Relaxed structures from a DFT study of the aqueous cleavage of the Ti-N bond of TiF3-NH2 (a cluster model of the oxidised surface of a nitride of Ti) by OH⁻; 3 further explicit waters, hydrolysis

They can include metastable forms and fragments. Learned potentials proposed many of the starting structures.

The reactants' complex (3 F, 9 H, 1 N, 4 O and 1 Ti atoms, charge -1, singlet), relaxed in B3LYP-D4 in a continuum of water:
18
pbc="F F F"
F 1.014 0.879 0.692
Ti -0.356 1.267 -0.561
F -1.033 2.713 -1.533
F 0.839 0.835 -1.978
N -1.158 2.403 1.161
O -1.471 0.029 -0.545
O 1.599 -1.804 0.9
O -1.096 -2.438 0.545
O 2.157 -1.583 -1.87
H -1.153 1.85 2.022
H -2.119 2.717 1.008
H -1.284 -1.564 0.118
H 1.483 -0.831 0.93
H 0.674 -2.135 0.822
H -0.6 3.242 1.347
H -1.232 -3.093 -0.156
H 1.707 -0.721 -1.991
H 2.03 -1.765 -0.912

The products' complex (3 F, 9 H, 1 N, 4 O and 1 Ti atoms, charge -1, singlet), relaxed in B3LYP-D4 in a continuum of water:
18
pbc="F F F"
F 0.003 0.007 1.972
Ti 1.716 0.115 1.078
F 3.518 -0.398 0.737
F 2.347 1.015 2.626
N -1.024 -1.584 -1.073
O 1.409 1.256 -0.123
O -2.181 0.509 0.47
O 1.229 -1.672 0.384
O -0.822 2.327 -1.128
H -0.839 -1.288 -2.037
H -1.527 -2.476 -1.09
H -0.101 -1.68 -0.535
H -1.457 0.351 1.119
H -1.826 1.238 -0.091
H -1.599 -0.856 -0.59
H 1.959 -2.099 -0.089
H 0.043 1.978 -0.77
H -0.849 3.258 -0.86

The reactants' complex (3 F, 9 H, 1 N, 4 O and 1 Ti atoms, charge -1, singlet), relaxed in B3LYP-D4 in a continuum of water:
18
pbc="F F F"
F -0.26 -1.476 -0.129
Ti -1.227 -0.03 0.701
F -1.373 0.89 -0.982
F -1.376 1.572 1.692
N -0.358 -0.862 2.563
O -2.736 -0.706 0.89
O 1.884 -0.698 -1.576
O 0.245 0.969 -3.104
O 1.14 0.88 0.616
H 0.61 -0.549 2.675
H -0.867 -0.567 3.4
H -0.404 0.957 -2.361
H 1.415 -0.146 -2.243
H 1.15 -1.176 -1.132
H -0.344 -1.885 2.565
H -0.21 0.534 -3.841
H 1.582 0.464 -0.158
H 1.13 1.829 0.423
